First-principles data

r2SCAN gives interstitial hydrogen in low-density amorphous InGaZnO4 (5.53 g/cm³) (charge +1, as a hydroxyl whose O is bonded to In at 2.10 Å, In at 2.10 Å, with the next O 1.65 Å from H) (remark: a learned potential made the glass; this method's wavenumbers just missed their lab check) a calculated harmonic O-H stretch frequency of 3142 cm-1, a bond length d(O-H) of 0.990 Å and a Bader atomic charge of H of 0.62 e.